We ran DFT (PBE) on GdGa3O6 in Cm and found that its largest spin moment on one atom is 6.763 μB.